Simulation summary

tetragonal NpSi3 (P4/mmm); PBEsol+SOC; electronic DOS in a window of about ±0.4 eV centered on the Fermi energy 0.986 states/eV per atom; maximum atom-resolved spin moment 1.321 μ_B; largest orbital moment magnitude on any atom 1.099 μ_B
Pd5AuAl6 (P2/m); HSEsol; electronic DOS in a window of about ±0.4 eV centered on the Fermi energy 0.221 states/eV per atom
trigonal Hf3AuCu2Zn3 (P31m), Sc_Hf defect, sublattice concentration 1/9; hybrid DFT (HSE06); electronic DOS in a window of about ±0.4 eV centered on the Fermi energy 0.461 states/eV per atom
SnO, N_O defect in a sheet, 5.56% N substitution; DFT (r2SCAN); electronic DOS in a window of about ±0.4 eV centered on the Fermi energy 0.139 states/eV per atom
tetragonal Rb2PdAgF6 (I4/mmm), neutral Rb_i defect, 30 atoms/cell; DFT (r2SCAN); electronic DOS in a window of about ±0.4 eV centered on the Fermi energy 0.205 states/eV per atom
rhombohedral Ba2CaAu (R3m), neutral Ba_i defect, 28 atoms/cell; hybrid DFT (HSE06) (remark: doubtful: the cell, or its vacuum, may be too small for this result); electronic DOS in a window of about ±0.4 eV centered on the Fermi energy 0.947 states/eV per atom
tetragonal Al3N2As (I-4m2), -0.75% biaxial strain in the (001) plane, indexed on the ordered cell; DFT (LDA); electronic DOS in a window of about ±0.4 eV centered on the Fermi energy 0.141 states/eV per atom
CaPd3Si2 (Imm2), Ta substituting for Ca (site 2 of 2), 1 in 6; DFT (PBEsol); electronic DOS in a window of about ±0.4 eV centered on the Fermi energy 0.452 states/eV per atom
tetragonal Ni5InP (P4/mmm), As_P defect, sublattice concentration 1/4; r²SCAN+SOC (remark: doubtful: the average over energy may be far from the value at the Fermi level itself, and can even change the other way); electronic DOS in a window of about ±0.4 eV centered on the Fermi energy 0.400 states/eV per atom
Zr2VSi2 (P4/mbm), neutral V-on-Si antisite, 30-atom cell; DFT (PBEsol); electronic DOS in a window of about ±0.4 eV centered on the Fermi energy 0.778 states/eV per atom
TiWN (I41md), S substituting for N, 1 in 10; OFR2; electronic DOS in a window of about ±0.4 eV centered on the Fermi energy 0.540 states/eV per atom
C15 NbCr2 (Fd-3m), Hf substituting for Cr, 25% Hf; hybrid DFT (HSE06); electronic DOS in a window of about ±0.4 eV centered on the Fermi energy 0.452 states/eV per atom
rhombohedral Au7In6Sn2 (R3); hybrid DFT (HSE06) (remark: doubtful: it relaxed to a cell whose proportions differ from the given one's by over 8%); electronic DOS in a window of about ±0.4 eV centered on the Fermi energy 0.318 states/eV per atom
Y4SnBi2 (I-42d), Pb substituting for Sn, 1 in 4; r²SCAN+SOC; electronic DOS in a window of about ±0.4 eV centered on the Fermi energy 0.874 states/eV per atom
hexagonal SrMg6Zn4 (P-6m2); BEEF-vdW (remark: doubtful); electronic DOS in a window of about ±0.4 eV centered on the Fermi energy 0.386 states/eV per atom
tetragonal TaCuAl6 (P4/mmm); HSE12s; electronic DOS in a window of about ±0.4 eV centered on the Fermi energy 0.426 states/eV per atom